First-principles data

The reaction O-[C3H9Si]* + Hf(NMe2)4 → O-Hf(NMe2)3* + [C3H9Si]NMe2 (Hf(NMe2)4 = tetrakis(dimethylamido)hafnium) at a full inhibitor layer of (dimethylamino)trimethylsilane (bound by SiMe3(NMe2) + H* → SiC3H9* + C2H7N; 3.4 per nm²) on (OH + H)/Si(100)-(2×1) (1 OH and 1 H per dimer, all OH on the same side of the row) (surface cell area 1.18 nm², p = 10 Pa) was studied in transition-state theory on rev-vdW-DF2//r²SCAN+rVV10 (remark: not checked against measurements; from a constrained structure, not a true saddle; the final products' energy is unknown; with estimated vibrations), where its log10 of the net rate per site in s⁻¹, ignoring competing reactions (150 °C) equals -53.6, its log10 of the net rate per site in s⁻¹, ignoring competing reactions (250 °C) equals -44.4 and its log10 of the net rate per site in s⁻¹, ignoring competing reactions (350 °C) equals -38.1.
The reaction HfCl4 → HfCl3* + Cl* at a full inhibitor layer of aniline (bound by aniline → C6H6N* + H*; 2.7 per nm²) on clean amorphous Al2O3 (surface cell area 1.11 nm², p = 10 Pa) was studied in transition-state theory on optB88-vdW//r²SCAN+rVV10 (remark: not checked against measurements; one patch of a glass that a learned potential made; with estimated vibrations), where its log10 of the rate constant of the reaction from the adsorbed state in s⁻¹ (250 °C) equals -6.7.
The reaction Ru(tmm)(CO)3 → Ru(tmm)(CO)2* + CO* (Ru(tmm)(CO)3 = tricarbonyl(trimethylenemethane)ruthenium) at a full inhibitor layer of phenol (bound by phenol → C6H5O* + ½ H2; 5.6 per nm²), less one molecule per cell, on clean (100) surface of TiN (1.78 nm² surface unit cell) was studied in rev-vdW-DF2//r²SCAN+rVV10 (remark: not checked against measurements; from a constrained structure, not a true saddle), where its transition-state energy (relative to the separated reactants) equals 4.00 eV, its activation barrier (from the adsorbed state) equals 4.72 eV and its shift of the transition-state energy by the inhibitor (inhibited less uninhibited surface, each at its best site) equals 4.30 eV.
The reaction Ru(EtCp)2 → C14H17Ru* + H* (by C-H scission; Ru(EtCp)2 = bis(ethylcyclopentadienyl)ruthenium) at a full inhibitor layer of aniline (bound by aniline → C6H6N* + ½ H2; 2.7 per nm²), less one molecule per cell, on bare tungsten(110) (1.48 nm² surface unit cell) was studied in r²SCAN+rVV10 (remark: not checked against measurements; a spectator ligand has slipped on or left its metal), where its reaction energy (from the separated reactants to the adsorbed products) equals -1.21 eV.